Computed values

Compound, Symmetry, System, Method, Remark, Average electron effective mass [m_e]
ordered ZnSe0.2Te0.8, "I-4, #82", -, GLLB-SC, -, 0.10
monoclinic Cu2S3Si, -, -, DFT (PBEsol), -, 0.21
elemental bromine, "Cmce, #64", at 2 GPa, r²SCAN+rVV10, doubtful, 6.75
tungsten aluminum oxide WAlO4, "C2/m, #12", (100) in-plane biaxial strain of +2%, DFT (r2SCAN), doubtful, 2.55
ordered K0.25Li0.75TaO3, "Im-3, #204", -, DFT (r2SCAN), doubtful, 0.53
magnesium zirconium nitride MgZrN2, "P3m1, #156", -, DFT (PBEsol), doubtful, 0.82
ordered MoSSe0.5Te0.5, "P3m1, #156", -, rev-vdW-DF2, -, 0.59
C2N4O4S3, "C2/c, #15", -, rVV10, -, 2.88